Computed values

## Mo2C (space group Pbcn), B substituting for C, 12.5% B
PBEsol results
lattice constant a: 4.710 Å
lattice constant b: 6.021 Å
lattice constant c: 5.198 Å
mean distance from the doped site to its 6 nearest neighbours: 2.135 Å
change in volume per atom: 0.538 %

## ordered Sn0.5Ge0.5O2 (space group P2_1/c, no. 14), (001) surface, t_film = 4.9 Å
SevenNet-0 (machine-learned potential) results
surface energy: 0.99 J/m2

## ordered InAs0.6Sb0.4 (space group R3m, no. 160), (11-20) surface, t_film = 8.9 Å
PBEsol results
ionization energy: 4.76 eV

## Ta4As3P (space group C2)
PET-OMAD-S (machine-learned potential) results
volume: 16.7 Å³/atom